compound, space group, case, method, result
ordered Mg0.5Cd0.5S (010) surface, Pna2_1, film 8.1 angstroms in thickness, HSE12, electron affinity 3.29 eV
Ru2PtCuAl2 (110) surface, P4/mmm, film 8.5 angstroms in thickness, GAM, work function 4.63 eV
Ag3AuSn4Sb4, P-43m, -, HISS, calculated band gap 0.00 eV
BaAgCrTe3 (001) surface, P2_1/m, film 9.5 angstroms in thickness, WC, net moment 0.50 μB per atom
Sc2Pd2Pb, P4/mbm, -, GGA-PBEsol, energy of formation -0.79 eV per atom
Cu2HfSe3, P2_1/m, "two-dimensional crystal, 1L", HSE06+D3(BJ), electron affinity 4.19 eV
HfZr3NbN5, I4mm, "(110) surface, 9.0 Å film", HSE, work function 2.14 eV
Pt2Ni5, C2/m, -, HSE, net moment 0.78 μB per atom
ordered Ba0.25Sr0.25Ca0.5AuIn, C2/m, -, r²SCAN, density 8.056 g/cm³; mean distance to the nearest neighbour 2.988 Å; lattice constant a 17.76 Å; lattice constant b 4.846 Å; lattice constant c 8.426 Å; β of the conventional cell 118.1 °
CsGaH4, Pnma, "tin at the gallium position (SnGa), dopant: Sn, 12.5%", N12, net spin moment of the cell 1.001 μB; largest spin moment on one atom 0.195 μB
La4YSe5, I4/mmm, -, HSE, density of states within about 0.4 eV of the Fermi level 0.434 states/eV per atom
Hf2WIrO8, Cmm2, "neutral tungsten-on-hafnium antisite defect (WHf) (site 1 of 2), 24-atom simulation cell", r²SCAN, mean outward shift of the defect site's first shell of neighbours -0.111 Å; largest shift of a host atom 0.155 Å